Simulation summary

[hybrid DFT (HSE06)] Nb2CuCS2 (space group P3m1, no. 156): density of states within about 0.2 eV of the Fermi energy = 0.178 states/eV per atom